crystal & system & theory & remark & reaction energy (from the separated reactants to the product) [eV] \\
\hline
amorphous Si3N4 with 4.3 F and 4.3 NH per nm² & etch step (*N)3SiF + H(g) → (*N)2SiF• + *NH (H• breaking the Si-N back bond, from the N side), at a site with one Si that starts bonded to F at 1.58, N at 1.73, N at 1.77 and N at 1.80 Å, whose 1.73 Å bond breaks, 1.16 nm² cell & rev-vdW-DF2//r2SCAN+rVV10 & not checked against measurements; its edge-sharing tetrahedra may be unusually reactive; one patch of a glass that a learned potential made; one site of one small amorphous model; other bonds change too; the surface is metastable, as it has a lower form & 0.93 \\